crystal  symmetry  theory  theoretical band gap [eV]
Fe2P-type BaI2  -  AM05  3.01
monoclinic K2CaSnS4  No. 10  r²SCAN+D3(BJ)-ATM  0.97